DFT results

GGA-PBE run on tetragonal hafnium molybdenum nitride Hf2MoN3 (I4/mmm, tetragonal) (remark: doubtful) finished: density of states within about 0.2 eV of the Fermi level = 0.432 states/eV per atom
GGA-PBEsol run on Na2CoNiO4 (P-3m1), +1.6% biaxial strain in the (0001) plane, other dimensions held finished: density of states within about 0.2 eV of the Fermi level = 0.356 states/eV per atom, spin polarisation near the Fermi level = 76.35 %, largest spin moment on one atom = 0.738 μB, energy relative to the unstrained cell = 5.311 meV/atom, mean in-plane stress, positive in tension = 5.746 GPa
vdW-DF-C09 run on Al (Fm-3m) finished: density of states within about 0.2 eV of the Fermi level = 0.389 states/eV per atom, mean Fermi velocity = 15.04 10⁵ m/s, shear modulus (Hill average) = 33.25 GPa, Young's modulus (Hill average) = 87.47 GPa, elastic constant C11 = 115.7 GPa, elastic constant C12 = 60.65 GPa; vs lab value: shear modulus 25 GPa, Young's modulus 70.3 GPa (293 K), C11 108.2 GPa (single crystal, 293 K, isothermal), C12 62.2 GPa (cubic, single crystal)
GGA-PBE run on cubic TiCoMoAl intermetallic (F-43m, cubic), on the lattice of TiWMoAl finished: density of states within about 0.2 eV of the Fermi level = 1.033 states/eV per atom, spin polarisation near the Fermi level = -11.17 %, largest spin moment on one atom = 1.558 μB, Drude plasma energy (mean over directions) = 3.833 eV, resistivity times mean free path, ρλ (mean over directions) = 10.11 10⁻¹⁶ Ω m²
rev-vdW-DF2 run on hexagonal LaGaPb intermetallic (P6_3/mmc, hexagonal), on the lattice of LaCuPb finished: density of states within about 0.2 eV of the Fermi level = 0.311 states/eV per atom
GGA-PBEsol run on hexagonal scandium gold phosphide ScAuP (P-62m, hexagonal) finished: density of states within about 0.2 eV of the Fermi level = 0.847 states/eV per atom
GGA-PBEsol run on orthorhombic NbRuRhCo intermetallic (Pmmm, orthorhombic), +3% biaxial strain in the (001) plane finished: density of states within about 0.2 eV of the Fermi level = 0.959 states/eV per atom, mean Fermi velocity = 3.775 10⁵ m/s, energy relative to the unstrained cell = 29.63 meV/atom, mean in-plane stress, positive in tension = 11.64 GPa
GGA-PBE run on hexagonal zirconium molybdenum nitride ZrMoN2 (P-6m2, hexagonal) finished: density of states within about 0.2 eV of the Fermi level = 0.251 states/eV per atom, mean Fermi velocity = 2.391 10⁵ m/s
DFT-LDA run on monoclinic silver copper tin selenide AgCuSnSe3 (Cm, monoclinic), -1.5% uniaxial strain along [100] (remark: doubtful) finished: density of states within about 0.2 eV of the Fermi level = 0.100 states/eV per atom
GGA-PBE run on PbCo2CO (Fmmm) finished: density of states within about 0.2 eV of the Fermi level = 0.479 states/eV per atom, spin polarisation near the Fermi level = -3.93 %, largest spin moment on one atom = 0.156 μB
GGA-PBE run on ordered Hf0.5Ti0.5Se2, freestanding sheet, +1% uniaxial strain along a shortest lattice vector (remark: doubtful) finished: density of states within about 0.2 eV of the Fermi level = 0.130 states/eV per atom
revPBE run on B2 CuTi (Pm-3m) finished: density of states within about 0.2 eV of the Fermi level = 0.741 states/eV per atom, mean Fermi velocity = 3.119 10⁵ m/s, spin polarisation near the Fermi level = -4.00 %, largest spin moment on one atom = 0.521 μB